First-principles data

We ran DFT-PBEsol on a V_Se^0 center (site 2 of 2) in CsAg3Se2 in C2/m, no. 12 (36-atom simulation cell, with respect to the elemental phases) and found that its defect formation energy is 1.59 eV.
When Se substituting for S (4-fold site) in Rh3S8 in R-3 (1 in 24) is calculated with DFT-PBEsol, the substitution energy is 0.28 eV.
When WRh(100) surface in Pmma, no. 51 (6.6 Å slab) is calculated with rev-vdW-DF2, the work function φ is 5.25 eV.
When a V_Te^0 center (site 2 of 3) in WMo2Te6 in P-6m2, no. 187 (supercell of 36 atoms) is calculated with r²SCAN+rVV10, the mean outward displacement of first-shell atoms from the defect site is -0.102 Å and the maximum host-atom displacement is 0.103 Å.
We ran DFT-PBEsol on ε-Cu3Sn in Pmmn and found that its density of states N(E) averaged over approximately E_F ± 0.4 eV is 0.264 states/eV per atom.
We ran DFT-r2SCAN on a Hf_In center in wurtzite InN (1 of 18 replaced) (remark: doubtful) and found that its substitution energy is -3.57 eV.
We ran BLYP on the (111) surface of Rb2PdI6 in Fm-3m (19.1 Å film) and found that its valence band maximum below the vacuum level is 5.42 eV.
We ran HISS on AlBAs2(11-20) surface in R3m, no. 160 (9.2 Å slab) and found that its CBM depth below vacuum is 4.32 eV.
When SrVO3(010) surface in P2_1/m, no. 11 (4.0 Å slab) is calculated with HSEsol, the largest local magnetic moment (spin contribution) is 0.771 μB.
We ran DFT-PBEsol on Mg4Pd2GaAl in P-6m2, no. 187 and found that its C33 is 116.6 GPa, its C44 is 45.66 GPa, its Poisson's ratio (Hill) is 0.274, its longitudinal wave velocity of the polycrystalline aggregate is 5.401 km/s, its speed of sound (shear waves, polycrystal) is 3.015 km/s and its Debye temperature from elastic wave velocities is 382.9 K.
We ran AM05 on Pt3Au(110) surface in Pmmm, no. 47 (6.9 Å slab) (remark: doubtful) and found that its density of states N(E) averaged over approximately E_F ± 0.2 eV is 1.571 states/eV per atom.
When a Zr_V center (site 1 of 2) in Ta3NbV2C6 in P4mm, no. 99 (1 of 8 replaced) is calculated with r²SCAN+SOC (remark: doubtful: it includes the strain energy of another functional's geometry), the substitution energy is -1.04 eV.
When NiNb2S6 in C2/m is calculated with r²SCAN+rVV10, the cell parameter a is 11.91 Å, the b-axis lattice constant is 3.281 Å and the lattice constant c is 9.877 Å.
When LiAgAl2Se4 in I-42m, no. 121 is calculated with DFT-HSE06, the computed maximum gap around the Fermi energy is 2.560 eV and the computed HOMO-LUMO energy gap ΔE_HL is 2.560 eV.
We ran TPSS on the (10-10) surface of SrCa2O3 in P-3m1 (6.0 Å film) and found that its valence band maximum below the vacuum level is 1.84 eV.
When La2Ni2Ga(100) surface in Cmmm, no. 65 (5.9 Å slab) is calculated with DFT-r2SCAN, the density of states N(E) averaged over approximately E_F ± 0.2 eV is 0.907 states/eV per atom.
When a Vac_V^0 center in VTaO4 in P2/c, no. 13 (supercell of 24 atoms) is calculated with HISS, the computed HOMO-LUMO energy gap ΔE_HL is 3.354 eV, the total spin magnetic moment of the cell is 3 μB and the largest local magnetic moment (spin contribution) is 0.858 μB.
We ran r²SCAN+rVV10 on VCr(010) surface in Cmmm, no. 65 (8.3 Å slab) and found that its work function φ is 5.07 eV.
When CuIrS2(100) surface in C2/m, no. 12 (5.8 Å slab) is calculated with HLE16 (remark: doubtful: the cells may differ in a second way, such as a distortion that only some of them made, so their differences needn't come from the stated change), the CBM depth below vacuum is 3.82 eV.
We ran r²SCAN+rVV10+SOC on Sc5Pt4Sn(101) surface in P4/mmm, no. 123 (12.8 Å slab) (remark: doubtful) and found that its density of states N(E) averaged over approximately E_F ± 0.2 eV is 0.623 states/eV per atom.
When a V_Ta^0 center in TaRu2Pt in P4/mmm, no. 123 (supercell of 32 atoms) is calculated with DFT-PBEsol, the density of states N(E) averaged over approximately E_F ± 0.4 eV is 0.911 states/eV per atom.
When Mn2VPO7 in Cm is calculated with HISS, the computed maximum gap around the Fermi energy is 3.868 eV, the computed HOMO-LUMO energy gap ΔE_HL is 3.868 eV and the largest local magnetic moment (spin contribution) is 4.417 μB.
When Hf substituting for Zr in Mg2ZrNi9 in R-3m (1 in 4) is calculated with DFT-PBEsol, the density of states N(E) averaged over approximately E_F ± 0.4 eV is 1.020 states/eV per atom.
We ran DFT-r2SCAN on LuSc3CS3 in Amm2, no. 38 and found that its E_form is -1.89 eV/atom.